[PBE] BaU₂Au₆ [P6/mmm, #191]: mass per unit volume = 13.70 g/cc, cohesive energy = 4.04 eV atom⁻¹, density of states at the Fermi level = 1.341 per eV per atom
[r2SCAN] GdIr₄Si [Cmmm, #65]: mean atomic volume = 16.7 Å3/atom
[r²SCAN+rVV10] Tl₂AgSbS₄ [C2/c, #15]: net spin moment = 0.00 μB per atom
[r2SCAN] Li₂BeO₂ [I-42d, #122]: mean atomic volume = 7.3 Å3/atom
[r2SCAN] SrFe₂O₅ [Pbam, #55]: highest magnetic moment on any atom = 2.97 Bohr magnetons, μ_0M_s = 0.00 T, ferromagnetic stabilization energy relative to the lowest competing magnetic order = -103 meV per magnetic atom
[derived from G0W0 with the Bethe-Salpeter equation (from r²SCAN)] Rb₂Se [P-62m, #189]: calculated absolute offset of the optical energy gap from 3.1 eV = 0.01 eV
[PBE] Pr3Zn11 [Immm]: mean atomic volume = 20.4 Å3/atom
[r²SCAN+U] CoS2O7 [C2]: mass per unit volume = 3.21 g/cc
[PBE] LiCu3ZrSe4 [P-43m]: net spin moment = 0.00 μB per atom
[r²SCAN+rVV10] PaCI [P4/nmm, #129]: mass per unit volume = 8.31 g/cc, E_hull (compound itself excluded from the hull) = -177 meV/atom, cohesive energy = 6.28 eV atom⁻¹
[r²SCAN+rVV10] Sc₂ClF₅ [C2/m, #12]: net spin moment = 0.00 μB per atom
[r2SCAN] BaLa2ThO6 [P-3m1]: mass per unit volume = 7.31 g/cc, E_hull (compound itself excluded from the hull) = 14 meV/atom, cohesive energy = 6.92 eV atom⁻¹